Computed values

| formula | space group | system | method | result |
|---|---|---|---|---|
| CsK3H3Br | Pmmm | - | GGA-PBEsol | mean electronic relative permittivity 2.874; long-wavelength refractive index (mean over directions) 1.695 |
| MgNbGa2 | P4/mmm | - | LDA | energy of formation -0.21 eV per atom |
| AgAlSe2 | P3m1 | +1.5% uniaxial strain along [1-100], other dimensions held | PBEsol+D3(BJ) | energy relative to the unstrained cell 1.548 meV/atom; uniaxial stress, positive in tension 1.674 GPa |
| Ca2VO3 | Immm | - | GGA-PBEsol | shear modulus (Hill average) 88.17 GPa; Young's modulus (Hill average) 217.8 GPa; largest spin moment on one atom 2.103 μB; Poisson's ratio (Hill average) 0.235; longitudinal speed of sound in a polycrystal 7.801 km/s; transverse speed of sound in a polycrystal 4.589 km/s |